[r²SCAN] BaPtPuO6 (P-31c): valence-band effective DOS at room temperature = 1.6e+20 per cm³, separation of the two highest valence bands in the VBM spin channel = 0.00 eV, energy separation between the spin-up and spin-down valence-band maxima = 0.23 eV